Calculated properties

Compound, Symmetry, System, Method, Remark, Result
gaseous RhH2F, -, name: fluorodihydridorhodium, ωB97M-V without VV10//ωB97X-D3(BJ), "not checked against measurements; a species has a lower, rearranged form", mean static electronic polarisability 5.26 Å3
Co, P6₃/mmc, -, r2SCAN on rescaled PBEsol geometries, not checked against measurements, bulk ballistic conductance per unit area along [12̄10] at 300 K 1.06 ×10¹⁵ S/m²
clean (111) surface of copper, -, "tetrakis(tert-butoxo)hafnium adsorbed on a full inhibitor layer of acetic acid (bound by AcOH → C2H3O2* + ½ H2; 6.7 per nm²), in-plane cell area 1.48 nm²", r2SCAN+rVV10, -, minimum interatomic distance between H of the adsorbed molecule and C of the inhibitor layer 2.83 angstrom; height of the precursor's Hf relative to the undisturbed layer's topmost non-H atom 5.2 angstrom; sum of the Bader net atomic charges over the adsorbed molecule 0.00 e
hydrogen-terminated silicon (111) with one hydrogen atom on every surface atom, -, "band of the antisymmetric Hf-Cl stretch of Cl bonded to Hf (2 modes per cell) at the reacting site after the step Si-H* + HfCl4 → Si-HfCl3* + HCl, 1.2 nm² per periodic cell", PBEsol, not checked against measurements; the product may have lower forms, out-of-plane IR intensity per cell 0.0 km/mol
CoAl, Pm3̄m, "freestanding 2.96-nm-thick (100)-oriented thin film, 21-atomic-layer slab with two Al-terminated surfaces", RPBE on rescaled PBEsol geometries, this method missed its lab check on elements' work functions, Φ 3.57 eV
a free-standing (001) film of 5 cation layers cut from non-polar orthorhombic (Pbcn) Hf0.5Zr0.5O2, -, "indexed on a 5.0 × 5.7 × 5.2 Å cell, Hf and Zr in alternate planes, bare", PBEsol on r2SCAN+rVV10 geometries, not checked against measurements, surface energy γ (mean of both faces) 1.61 J m-2; relative energy ΔE referenced to monoclinic P21/c bulk 712.3 meV per cation; energy of the uncleaved crystal above the bulk monoclinic phase (space group P21/c) 146.6 meV per cation; absolute difference in E_vac between the top and bottom surfaces 0.00 eV
amorphous Si3N4 with 4.3 NH2 and 4.3 NH per nm², -, "reaction aniline → NHPh* + H* (by N-H scission, opening one of the surface's Si-N bonds), 1.16 nm² cell, gas at 10 Pa", transition-state theory on rev-vdW-DF2//r2SCAN+rVV10, "this method missed its lab check on sticking probabilities; its edge-sharing tetrahedra may be unusually reactive; one patch of a glass that a learned potential made; the adsorbed and transition states count from slightly different forms of the surface; the product can fall back, so it assumes a further step that takes 1 s; the slab has a lower form", "log10 of the site-normalised net rate (s⁻¹) at 150 °C, parallel reactions not considered -9.3; log10 of the site-normalised net rate (s⁻¹) at 250 °C, parallel reactions not considered -8.6; log10 of the site-normalised net rate (s⁻¹) at 350 °C, parallel reactions not considered -9.4; log10 of the site-normalised net rate (s⁻¹) at 450 °C, parallel reactions not considered -9.9"
otherwise H-terminated 4H-SiC(0001) with bilayer steps, -, "reaction SiH2(g) → SiH2* (addition to dangling bonds; the Si atom bridges the two sites) at two neighbouring atoms of a step's edge (bare C and bare C), in-plane supercell area 2.62 nm²", r2SCAN+rVV10, -, "TS bond distance Si-C, shorter of the two bonds formed in the reaction 1.87 angstrom; TS bond distance Si-C, longer of the two bonds formed in the reaction 2.68 angstrom; lower bound on ν_imag at the transition state 111 cm^-1"
reaction CHF=CH(g) → CHFC(g) + H(g), -, parent molecule: 2-fluorovinyl radical, PBE0-D3(BJ)//ωB97X-D3(BJ), not checked against measurements, bond cleavage energy at 0 K 4.23 eV
SiMe3(NMe2) adsorbed on bare wurtzite ZnO(10-10), -, "undissociated, 0.75 molecules/nm²", r2SCAN+rVV10, -, "min. d(N–Zn), adsorbate N to surface Zn 2.13 angstrom; largest-magnitude change in Si-N bond length on adsorption (signed) 0.081 angstrom; largest-magnitude change in C-N bond length on adsorption (signed) 0.041 angstrom; largest-magnitude change in Si-C bond length on adsorption (signed) -0.016 angstrom"
NiSi, Pnma, "randomly placed Ge atoms on Si sites, 3.1 per 100 lattice sites, or 6% of the Si sites", PBEsol, -, typical spacing from one germanium atom to the closest other germanium atom 4.58 angstrom; typical shortest Ge–Si distance for each Ge atom 2.70 angstrom; typical shortest Ge–Ni distance for each Ge atom 2.32 angstrom; typical spacing from one silicon atom to the closest other silicon atom 2.65 angstrom; typical shortest Si–Ni distance for each Si atom 2.27 angstrom; typical spacing from one nickel atom to the closest other nickel atom 2.64 angstrom
gaseous RuH(PF3), -, name: hydrido(trifluorophosphine)ruthenium, ωB97M-V without VV10//ωB97X-D3(BJ), -, dipole moment μ 4.16 D
the reaction Al(C2H5)2* → Al(C2H5)* + C2H5* on Al-terminated θ-CuAl2(001), -, -, r2SCAN+rVV10//rev-vdW-DF2, the same calculation in rev-vdW-DF2 missed its lab check, activation barrier relative to the adsorbed reactant 0.15 eV
the gas-phase dissociative electron attachment e⁻ + As(OH)2 → As(OH) + OH⁻, -, -, PBE0-D3(BJ)//ωB97X-D3(BJ), not checked against measurements, "E_th (thermochemical, 0 K) 1.88 eV"
amorphous In-Ga-Zn oxide (In:Ga:Zn = 2:1:3), -, "In atom (bonded to 6 O; 3.85 Å from the defect) at an O vacancy holding two H (charge 0; as two H on metals; the missing O was bonded to 1 In, 1 Ga and 2 Zn; nearest metals Ga at 1.9 Å, Zn at 2.1 Å, Zn at 2.1 Å, In at 2.4 Å and Zn at 3.3 Å)", HSE06 on r2SCAN geometries, "such values missed their lab check, which had only other elements; a learned potential made the glass", ¹¹⁵In C_Q -276 MHz
Al₂O₃, -, "PKA on the O sublattice, corundum structure, PKA coordinated by 4 Al, 190-atom supercell at 0 K, recoil direction [-0.2 -0.8 1 -0.17], 61° from the direction to a bonded neighbor, impact parameter 0.9 Å with the Al atom 3.1 Å ahead", r2SCAN molecular dynamics, this method missed its lab check in oxides; from the kinematics of one head-on collision with a free atom, threshold Xe ion energy for any lasting displacement damage 61.2 eV; minimum incident electron energy to transfer the threshold displacement energy (any surviving defect) 151 keV
gas-phase reaction Cu(Me-amd)2 + H2O → Cu(OH)(Me-amd) + HMe-amd, -, "Me-amd: N,N'-dimethylacetamidinato", ωB97M(2)//PBE0-D3(BJ), not checked against measurements; the saddle lies below the separated products; the reactants first form a complex; the barrier from the reactants' complex may be much higher, "ΔH‡ (298 K), one step, relative to separated reactants -2.3 kJ/mol"
bare monoclinic ZrO2(-111), -, "surface O atom (bonded to O and 3 Zr; 2.5 Å below the adsorbate-free surface's top heavy atom; O-O 1.48 Å, O-Zr 2.20 to 2.68 Å) beside reacted F2 (split into 2 × F (on Zr)), coverage 0.75 per nm²", PBEsol ΔSCF on r2SCAN+rVV10 geometries, "its lab check passed, but had no case like this; other products may be lower; less sure, as electrons probably drifted into a level that the hole pulls down", binding energy E_b of the oxygen 1s level with respect to the vacuum level of the surface without adsorbates (calibrated to one measured line) 537.43 eV; ΔE_B(O 1s) relative to the substrate line 2.09 eV
gas-phase reaction Cu(tfac) → Cu + tfac, -, tfac: trifluoroacetylacetonato, ωB97M(2)//PBE0-D3(BJ), not checked against measurements, BDE_298 361.2 kJ/mol
amorphous In-Zn oxide (In:Zn = 5:1), -, "In atom (bonded to 5 O at 2.03 to 2.29 Å), defect-free, quenched sample 2", r2SCAN, "such values missed their lab check, which had only other elements; a learned potential made the glass", ¹¹⁵In C_Q 289 MHz; asymmetry parameter η of the electric field gradient tensor 0.26
gas-phase dissociative ionization e⁻ + InF3(thf) → InF2(thf) + F⁺ + 2 e⁻, -, thf: tetrahydrofuran, PBE0-D3(BJ)//ωB97X-D3(BJ), not checked against measurements, "E_th (thermochemical, 0 K) 22.00 eV"
the aqueous equilibrium [Mg(H2O)6]²⁺ + C6H4O2²⁻ ⇌ [Mg(C6H4O2)(H2O)4] + 2 H2O, -, "ligand, in any protonation state: catecholate", PBE0-D3(BJ)/SMD//B3LYP-D4 with 12 explicit outer waters, the same calculation in ωB97M-V/SMD missed its lab check; the method's mean absolute error on like measurements is 2.2 log units, log K for binding at 25 °C 11.1
"iPrOH adsorbed on amorphous Si2N2O with 1.7 NH2, 3.4 OH and 3.4 NH per nm²", -, "undissociated, 0.85 molecules/nm²", r2SCAN+rVV10, "one small patch, and a learned potential made the glass; the surface is metastable, as it has a lower form", "closest H···O hydrogen-bonding contact, surface O-H as donor 1.69 angstrom; largest-magnitude change in O-H bond length on adsorption (signed) 0.019 angstrom; largest-magnitude change in C-O bond length on adsorption (signed) 0.013 angstrom"
low-density amorphous InGaZnO₄ (5.24 g/cm³), -, "O atom (bonded to 2 In and 1 Ga at 1.82 to 2.24 Å), no defects, quench #4", HSE06 on r2SCAN geometries, such values missed their lab check; a learned potential made the glass, NQCC C_Q for ¹⁷O 5.56 MHz